Calculated properties

Crystal  Space group  Case  Functional  Result
IrPdO4  Cmmm  -  MS2  density of states within about 0.2 eV of the Fermi energy 0.328 states/eV per atom; DOS spin polarization near E_F -4.07 %; max. atomic spin moment m_s 0.589 μ_B
Ir2Cd3  P-3m1  on the lattice of Ir2In3  optB88-vdW  density of states within about 0.2 eV of the Fermi energy 0.738 states/eV per atom
rhombohedral BaNi₃  R3̄m  -2% [0001] uniaxial strain  LDA  density of states within about 0.2 eV of the Fermi energy 0.835 states/eV per atom; Fermi-surface average of v_F 2.907 10⁵ m/s; E_strain 3.367 meV/atom; uniaxial stress σ (positive in tension) -2.781 GPa
MgScTi  P3m1  -  r2SCAN  density of states within about 0.2 eV of the Fermi energy 0.977 states/eV per atom; Fermi-surface average of v_F 1.670 10⁵ m/s; direction-averaged Drude plasma frequency 2.104 eV; ħω_p,ab 2.416 eV; Drude plasma energy ħω_p along the c axis 1.270 eV; ⟨ρλ⟩ (orientational average) 23.22 10⁻¹⁶ Ω m²
CsCl-type RhIn  Pm-3m  -  r2SCAN+rVV10  density of states within about 0.2 eV of the Fermi energy 0.590 states/eV per atom; Fermi-surface average of v_F 4.121 10⁵ m/s
tetragonal CaPdSn  P4/nmm  lattice parameters set to CaNiSn values  LDA  density of states within about 0.2 eV of the Fermi energy 0.588 states/eV per atom
cubic Li₃Tl  Fm3̄m  under an applied pressure of 4.5 GPa  PBEsol  density of states within about 0.2 eV of the Fermi energy 0.348 states/eV per atom; Fermi-surface average of v_F 9.141 10⁵ m/s
NbCo2Cu  Fm-3m  +1.5% biaxial strain in the (001) plane, other dimensions held  AM05  density of states within about 0.2 eV of the Fermi energy 0.395 states/eV per atom; Fermi-surface average of v_F 3.399 10⁵ m/s; E_strain 7.790 meV/atom; average of the two in-plane principal stresses (tension taken as positive) 6.455 GPa